Q: What does transition-state theory on optB88-vdW//r²SCAN+rVV10 give for the reaction [C5H7O2]* + MoO2Cl2 → Cl* + [C5H7O2]MoO2Cl* at a full inhibitor layer of acetylacetone (enol) (bound by Hacac → C5H7O2* + H*; 0.7 per nm²) on amorphous SiO$_{2}$ surface bearing 4.1 OH groups per nm² (A = 1.45 nm², P = 10 Pa) (remark: not checked against measurements; one patch of a glass that a learned potential made; the product can fall back, so it assumes a further step that takes 1 s; the slab has a lower form; with estimated vibrations)?
A: The log10 of the site-normalized net reaction rate in s⁻¹ at 250 °C, with competing channels neglected is -17.9, the log10 of the site-normalized net reaction rate in s⁻¹ at 400 °C, with competing channels neglected is -16.9 and the log10 of the site-normalized net reaction rate in s⁻¹ at 550 °C, with competing channels neglected is -16.2.

Task: estimate the transition-state theory on r²SCAN+rVV10 result for the reaction N-H* + Ru(EtCp)2 → N-Ru(EtCp)* + EtCpH (Ru(EtCp)2 = bis(ethylcyclopentadienyl)ruthenium) at a full inhibitor layer of 2,2,6,6-tetramethyl-3,5-heptanedione (enol) (bound by Hthd + NH2* → C11H19O2* + NH3; 1.7 per nm²) on a-Si$_{3}$N$_{4}$ with an areal density of 4.3 per nm² for NH$_{2}$ and 4.3 per nm² for NH (A = 1.16 nm², P = 10 Pa) (remark: not checked against measurements; from a constrained structure, not a true saddle; its edge-sharing tetrahedra may be unusually reactive; one patch of a glass that a learned potential made; the final products' energy is unknown; the slab has a lower form; with estimated vibrations).
Answer: log10 of the site-normalized net reaction rate in s⁻¹ at 150 °C, with competing channels neglected -90.5, log10 of the site-normalized net reaction rate in s⁻¹ at 250 °C, with competing channels neglected -73.5 and log10 of the site-normalized net reaction rate in s⁻¹ at 350 °C, with competing channels neglected -61.9